Computed values

At the LAK on r2SCAN geometries level, an O atom (bonded to 1 In, 1 Ga and 1 Zn; 3.98 Å from the defect) at interstitial H (charge -1; as H on metal; nearest metals Zn at 1.7 Å, Zn at 1.7 Å, Ga at 2.2 Å, In at 2.8 Å and In at 3.0 Å) in InGaZnO4 in the amorphous phase (remark: such values missed their lab check; a learned potential made the glass; usually not the lowest form at this charge) shows a quadrupole coupling C_Q of ¹⁷O of 4.41 MHz.